DFT results

| Crystal | Space group | Functional | Result |
|---|---|---|---|
| LiTbO$_{2}$ | Pnma | r²SCAN | mean Bader charge on lithium atoms 0.88 e; mean Bader charge on terbium atoms 2.14 e; mean Bader charge on oxygen atoms -1.51 e |
| Mn$_{3}$Pd$_{4}$Ge | I4/mmm | r²SCAN | mean Bader charge on manganese atoms 0.83 e; mean Bader charge on palladium atoms -0.65 e; mean Bader charge on germanium atoms 0.10 e |